amorphous indium-zinc oxide (2:1 In:Zn), O atom (bonded to 3 In and 1 Zn; 3.70 Å from the defect) at an O vacancy (charge +2; the missing O was bonded to 3 In and 1 Zn; nearest metals In at 2.0 Å, Zn at 2.4 Å, In at 2.5 Å, In at 2.6 Å and Zn at 3.2 Å)
functional: HSE06 on r2SCAN geometries
remark: such values missed their lab check; a learned potential made the glass; the sign means little, as η is near 1
¹⁷O quadrupolar coupling constant C_Q: -2.10 MHz

amorphous InGaZnO_x (In/Ga/Zn molar ratio 1/4/1), O atom (bonded to 3 Ga at 1.82 to 2.01 Å), no defects, quench #6
functional: HSE06 on r2SCAN geometries
remark: such values missed their lab check; a learned potential made the glass
¹⁷O quadrupolar coupling constant C_Q: 3.88 MHz